{"formula": "orthorhombic HfTi₂Mo", "sg": "No. 71", "xc": "PBEsol", "remark": "without LO-TO splitting", "ω_max(Γ) [cm⁻¹]": 243}
{"formula": "tetragonal LaAgOSe", "sg": "No. 129", "xc": "PBEsol+D3", "remark": "without LO-TO splitting", "ω_max(Γ) [cm⁻¹]": 448}
{"formula": "Mg3Zn3S4Te2", "sg": "P3m1", "xc": "PBEsol", "remark": "without LO-TO splitting", "ω_max(Γ) [cm⁻¹]": 382}
{"formula": "cubic CoGaGe", "sg": "No. 216", "xc": "PBEsol", "remark": "without LO-TO splitting", "ω_max(Γ) [cm⁻¹]": 227}
{"formula": "orthorhombic MgB₂C₂", "sg": "No. 58", "xc": "r2SCAN", "remark": "without LO-TO splitting", "ω_max(Γ) [cm⁻¹]": 1166}
{"formula": "orthorhombic AgInSn", "sg": "No. 38", "xc": "PET-OMat-S (machine-learned potential)", "remark": "doubtful: it relaxed to a cell whose proportions differ from the given one's by over 8%; without LO-TO splitting", "ω_max(Γ) [cm⁻¹]": 120}
{"formula": "rhombohedral BaSrTe₂", "sg": "No. 166", "case": "+1.5% strain applied along the [112̄0] axis", "xc": "PBEsol", "remark": "without LO-TO splitting", "ω_max(Γ) [cm⁻¹]": 132}
{"formula": "hexagonal CuSnBi", "sg": "No. 186", "case": "P = 1 GPa", "xc": "HSE06", "remark": "doubtful: it relaxed to a cell whose proportions differ from the given one's by over 8%; without LO-TO splitting", "ω_max(Γ) [cm⁻¹]": 154}
{"formula": "trigonal YAl₂Ge₂", "sg": "No. 164", "xc": "r2SCAN", "remark": "without LO-TO splitting", "ω_max(Γ) [cm⁻¹]": 297}
{"formula": "B2PAs", "sg": "P-4m2", "case": "-0.75% biaxial strain in the (100) plane", "xc": "PET-OMat-S (machine-learned potential)", "remark": "without LO-TO splitting", "ω_max(Γ) [cm⁻¹]": 755}
{"formula": "tetragonal BaSrIn₂", "sg": "No. 123", "xc": "PET-MAD-S 1.6 (machine-learned potential)", "remark": "without LO-TO splitting", "ω_max(Γ) [cm⁻¹]": 118}
{"formula": "monoclinic Sc₂InAlN₄", "sg": "No. 10", "xc": "r2SCAN", "remark": "without LO-TO splitting", "ω_max(Γ) [cm⁻¹]": 695}
{"formula": "cubic RaTe", "sg": "No. 225", "xc": "PBEsol", "remark": "without LO-TO splitting", "ω_max(Γ) [cm⁻¹]": 82}
{"formula": "hexagonal TiPt₆Si₄", "sg": "No. 187", "xc": "PBEsol", "remark": "without LO-TO splitting", "ω_max(Γ) [cm⁻¹]": 472}
{"formula": "orthorhombic BeCa₂O₃", "sg": "No. 44", "xc": "r2SCAN+D3(BJ)-ATM", "remark": "without LO-TO splitting", "ω_max(Γ) [cm⁻¹]": 631}
{"formula": "orthorhombic Cr₂FeAl", "sg": "No. 47", "xc": "PET-OMat-S (machine-learned potential)", "remark": "without LO-TO splitting", "ω_max(Γ) [cm⁻¹]": 408}